First-principles data

Compound & Space group & System & Theory & Remark & ²⁷Al quadrupolar coupling constant [MHz] & Spin density integrated over the atom's Voronoi cell [electrons] \\
\hline
wurtzite AlN & P63mc & S on N's site next to a vacancy of Al, charge 0, spin 1, about Cs symmetry, nucleus: Al with 4 N at 1.88 to 1.89 Å, 1.89 Å from the atom with the most spin, mean of 2 alike & r2SCAN on HSE06 geometries & - & 4.06 & 0.001 \\
alpha-Al2O3 & R-3c & C on Al's site next to Ca on Al's site, charge +1, spin 1/2, about C1 symmetry, nucleus: Al with 6 O at 1.83 to 1.97 Å, 1.83 Å from the atom with the most spin & DD-PBE0 on HSE06 geometries & a lower, rearranged state exists & -5.74 & -0.008 \\